Calculated properties

Crystal & Symmetry & System & Method & Remark & Result \\
\hline
aqueous complexation reaction [Cr(C$_{2}$H$_{3}$N$_{3}$)(H$_{2}$O)$_{5}$]3+ + C$_{2}$H$_{3}$N$_{3}$ = [Cr(C$_{2}$H$_{3}$N$_{3}$)$_{2}$(H$_{2}$O)$_{4}$]3+ + H$_{2}$O & - & ligand, in any protonation state: 1,2,4-triazole & PBE0-D3(BJ)/SMD//B3LYP-D4 with no outer waters & the same calculation in ωB97M-V/SMD missed its lab check; the method's mean absolute error on like measurements is 10.0 log units & log₁₀ K$_{bind}$ (25 °C) 4.4 \\
a 2-atom Fe cluster on α-cristobalite SiO2(101) with 2.4 OSiMe3 and 2.4 OH per nm² & - & lowest heaped or upright form & r2SCAN+rVV10 & an atom lies within the surface & minimum Fe–Fe distance within the cluster 2.08 Å; shortest bond length to surface O 2.14 Å; Q$_{Bader}$ of the cluster 0.26 e; cluster-projected net spin moment, Hirshfeld scheme 6.0 Bohr magnetons; E$_{adh}$ (vs. isolated cluster at its as-adsorbed geometry, positive if bound) 1.05 eV \\
amorphous In-Zn-O with In:Zn = 2:1 & - & O atom (bonded to 2 In and 2 Zn; 3.59 Å from the defect) at an O vacancy (charge +2; the missing O was bonded to 2 In and 1 Zn; nearest metals In at 2.1 Å, Zn at 2.4 Å, In at 3.0 Å, Zn at 3.0 Å and In at 3.2 Å) & r2SCAN meta-GGA & not checked against measurements; a learned potential made the glass; includes a lasting rearrangement of the glass; without the cell's charged background, about 0.2 eV higher per unit of positive charge; with the core hole its sign may differ & O 1s BE shift (initial state only) vs. mean O BE of the defect-free film -0.20 eV; O 1s binding energy shift in the initial-state approximation, relative to the same atom without the defect -0.11 eV \\
rutile TiO2 & P42/mnm & Cr on Ti's site, charge +1, spin 1/2, about C1 symmetry, nucleus: Ti with 6 O at 1.90 to 2.01 Å, 2.94 Å from the atom with the most spin & HSE06 hybrid DFT & not checked against measurements & nuclear quadrupole coupling constant C$_{Q}$ of ⁴⁷Ti -25.4 MHz; asymmetry parameter η 0.25 \\